{"compound": "CH₃NC(CH₃)NCH* dissociation to CH₃NC(CH₃)N* + CH* on RuAl(100)-Al", "method": "harmonic transition-state theory on rev-vdW-DF2", "remark": "this method missed its lab check on barriers", "log10 of the forward rate constant in s⁻¹ (200 °C)": 3.1, "log10 of the forward rate constant in s⁻¹ (300 °C)": 5.0, "log10 of the forward rate constant in s⁻¹ (400 °C)": 6.3}
{"compound": "dissociation of adsorbed AlH₃F into AlH₃* and F* on Al-terminated Al₃Ta(110)", "method": "harmonic transition-state theory on rev-vdW-DF2", "remark": "this method missed its lab check on barriers; only an estimate, as no saddle converged", "log10 of the forward rate constant in s⁻¹ (200 °C)": 10.7, "log10 of the forward rate constant in s⁻¹ (300 °C)": 11.2, "log10 of the forward rate constant in s⁻¹ (400 °C)": 11.5, "log10 of the backward rate constant in s⁻¹ (300 °C, per site at unit coverages)": 11.1}
{"compound": "AlH₃(N(CH₃)₃)* decomposition to AlH₃* and N(CH₃)₃* over Ir(111)", "method": "harmonic transition-state theory on r2SCAN+rVV10//rev-vdW-DF2", "remark": "the same calculation in rev-vdW-DF2 missed its lab check on barriers; it probably has a faster way to split; only an estimate, as no saddle converged", "log10 of the forward rate constant in s⁻¹ (200 °C)": -6.0, "log10 of the forward rate constant in s⁻¹ (300 °C)": -2.5, "log10 of the forward rate constant in s⁻¹ (400 °C)": 0.0, "log10 of the reaction probability per collision from the gas (300 °C)": 0.0}
{"compound": "the reaction Ti(N(CH3)2)(Cp)* → Ti(Cp)* + N(CH3)2* on Al-terminated Al3Ti(110)", "method": "harmonic transition-state theory on optB88-vdW//rev-vdW-DF2", "remark": "the same calculation in rev-vdW-DF2 missed its lab check on barriers; the program warned about an electronic state", "log10 of the forward rate constant in s⁻¹ (200 °C)": 4.0, "log10 of the forward rate constant in s⁻¹ (300 °C)": 5.6, "log10 of the forward rate constant in s⁻¹ (400 °C)": 6.7, "log10 of the backward rate constant in s⁻¹ (300 °C, per site at unit coverages)": 4.9}
{"compound": "reaction MoF* → Mo* + F* on Mo(321) precovered with 5.4 F per nm²", "system": "in-plane cell area 1.11 nm²", "method": "harmonic transition-state theory on optB88-vdW//rev-vdW-DF2", "remark": "the same calculation in rev-vdW-DF2 missed its lab check on clean surfaces' barriers; the layer rearranges into a higher form than its reference, and a lower one may exist; may be too fast, as any rise to the separated fragments isn't counted", "log10 of the forward rate constant in s⁻¹ (200 °C)": 5.7, "log10 of the forward rate constant in s⁻¹ (300 °C)": 6.9, "log10 of the forward rate constant in s⁻¹ (400 °C)": 7.7}
{"compound": "dissociation of adsorbed CH₂CH into adsorbed CH₂C and H on Co(0001)", "method": "harmonic transition-state theory on r2SCAN+rVV10//rev-vdW-DF2", "remark": "the same calculation in rev-vdW-DF2 missed its lab check on barriers", "log10 of the forward rate constant in s⁻¹ (200 °C)": 9.5, "log10 of the forward rate constant in s⁻¹ (300 °C)": 10.2, "log10 of the forward rate constant in s⁻¹ (400 °C)": 10.7, "log10 of the backward rate constant in s⁻¹ (300 °C, per site at unit coverages)": 7.8}
{"compound": "the reaction Ti(CH3CH(CH3)O)2(NH3)* → Ti(CH3CH(CH3)O)2(NH2)* + H* on N/Ti-terminated TiN(100)", "method": "harmonic transition-state theory on r2SCAN+rVV10//rev-vdW-DF2", "remark": "the same calculation in rev-vdW-DF2 missed its lab check on barriers; the barrier may be too low, as DFT didn't follow the whole path", "log10 of the forward rate constant in s⁻¹ (200 °C)": 9.0, "log10 of the forward rate constant in s⁻¹ (300 °C)": 9.5, "log10 of the forward rate constant in s⁻¹ (400 °C)": 9.9, "log10 of the backward rate constant in s⁻¹ (300 °C, per site at unit coverages)": 4.2}
{"compound": "reaction Rh(cod)* + O* → Rh(cyclo[CH2CH2CHCHCH2CHCHCH])* + OH* on Rh(211)", "system": "cod: 1,5-cyclooctadiene", "method": "harmonic transition-state theory on optB88-vdW//rev-vdW-DF2", "remark": "the same calculation in rev-vdW-DF2 missed its lab check on barriers", "log10 of the forward rate constant in s⁻¹ (200 °C, per site at unit coverages)": 2.1, "log10 of the forward rate constant in s⁻¹ (300 °C, per site at unit coverages)": 4.0, "log10 of the forward rate constant in s⁻¹ (400 °C, per site at unit coverages)": 5.3, "log10 of the backward rate constant in s⁻¹ (300 °C, per site at unit coverages)": 2.1}
{"compound": "the reaction Ni(iPr-dad)* → Ni(CH3CH(CH2)NCHCHNCH(CH3)CH3)* + H* on Ni-terminated δ-Ni2Si(100) (axes b < a < c)", "system": "iPr-dad: 1,4-diisopropyl-1,4-diazabutadiene", "method": "harmonic transition-state theory on rev-vdW-DF2", "remark": "this method missed its lab check on barriers", "log10 of the forward rate constant in s⁻¹ (200 °C)": 1.5, "log10 of the forward rate constant in s⁻¹ (300 °C)": 3.4, "log10 of the forward rate constant in s⁻¹ (400 °C)": 4.8, "log10 of the backward rate constant in s⁻¹ (300 °C, per site at unit coverages)": 9.0}
{"compound": "the reaction WOI2* → WOI* + I* on Si-terminated tetragonal WSi2(112)", "method": "harmonic transition-state theory on r2SCAN+rVV10//rev-vdW-DF2", "remark": "the same calculation in rev-vdW-DF2 missed its lab check on barriers; the surface itself rearranges; no saddle, as the path falls straight to the products", "log10 of the forward rate constant in s⁻¹ (200 °C)": 13.0, "log10 of the forward rate constant in s⁻¹ (300 °C)": 13.1, "log10 of the forward rate constant in s⁻¹ (400 °C)": 13.1}
{"compound": "Me-amd* + SiH₂* formation from SiH₂N(C(CH₃)(NCH₃))(CH₃)* on a (0001)-oriented Ru surface", "system": "Me-amd: N,N'-dimethylacetamidinate", "method": "harmonic transition-state theory on r2SCAN+rVV10//rev-vdW-DF2", "remark": "the same calculation in rev-vdW-DF2 missed its lab check on barriers", "log10 of the forward rate constant in s⁻¹ (200 °C)": 10.2, "log10 of the forward rate constant in s⁻¹ (300 °C)": 11.0, "log10 of the forward rate constant in s⁻¹ (400 °C)": 11.5, "log10 of the backward rate constant in s⁻¹ (300 °C, per site at unit coverages)": 7.7}
{"compound": "the reaction SiH3Br* → SiH2Br* + H* on Si-terminated TaSi2(10-12)", "method": "harmonic transition-state theory on r2SCAN+rVV10//rev-vdW-DF2", "remark": "the same calculation in rev-vdW-DF2 missed its lab check on barriers; it probably has a faster way to split", "log10 of the forward rate constant in s⁻¹ (200 °C)": 6.4, "log10 of the forward rate constant in s⁻¹ (300 °C)": 7.3, "log10 of the forward rate constant in s⁻¹ (400 °C)": 8.0, "log10 of the backward rate constant in s⁻¹ (300 °C, per site at unit coverages)": -2.4, "log10 of the reaction probability per collision from the gas (300 °C)": -5.2}
{"compound": "the reaction SiN(CH3)2* → N(CH3)2* + Si* on Si-terminated C49-TiSi2(021) (axes a < c < b)", "method": "harmonic transition-state theory on rev-vdW-DF2", "remark": "this method missed its lab check on barriers", "log10 of the forward rate constant in s⁻¹ (200 °C)": 4.9, "log10 of the forward rate constant in s⁻¹ (300 °C)": 6.1, "log10 of the forward rate constant in s⁻¹ (400 °C)": 7.0, "log10 of the backward rate constant in s⁻¹ (300 °C, per site at unit coverages)": 6.6}
{"compound": "reaction Al(N(CH3)2)(dmap)* → Al(N(CH3)2)* + dmap* on Al/Ni-terminated NiAl(110)", "system": "dmap: 1-dimethylamino-2-propoxide", "method": "harmonic transition-state theory on r2SCAN+rVV10//rev-vdW-DF2", "remark": "the same calculation in rev-vdW-DF2 missed its lab check on barriers; a much lower path may exist; DFT didn't follow the whole path", "log10 of the forward rate constant in s⁻¹ (200 °C)": -4.8, "log10 of the forward rate constant in s⁻¹ (300 °C)": -1.4, "log10 of the forward rate constant in s⁻¹ (400 °C)": 1.0, "log10 of the backward rate constant in s⁻¹ (300 °C, per site at unit coverages)": 6.6}
{"compound": "reaction AlH(EtCp)* → Al(EtCp)* + H* on Al/Co-terminated CoAl(110)", "method": "harmonic transition-state theory on rev-vdW-DF2", "remark": "this method missed its lab check on barriers", "log10 of the forward rate constant in s⁻¹ (200 °C)": 12.9, "log10 of the forward rate constant in s⁻¹ (300 °C)": 12.9, "log10 of the forward rate constant in s⁻¹ (400 °C)": 13.0, "log10 of the backward rate constant in s⁻¹ (300 °C, per site at unit coverages)": 6.6}
{"compound": "elementary step AlCl₃* + RhCl₃* → AlCl₄* + RhCl₂* on Al/Rh-terminated RhAl(110)", "method": "harmonic transition-state theory on rev-vdW-DF2", "remark": "this method missed its lab check on barriers; close to its periodic image, so may depend on the cell's size; an earlier saddle may be higher; further bonds break past the saddle", "log10 of the forward rate constant in s⁻¹ (200 °C, per site at unit coverages)": 11.9, "log10 of the forward rate constant in s⁻¹ (300 °C, per site at unit coverages)": 11.9, "log10 of the forward rate constant in s⁻¹ (400 °C, per site at unit coverages)": 11.9, "log10 of the backward rate constant in s⁻¹ (300 °C, per site at unit coverages)": 8.0}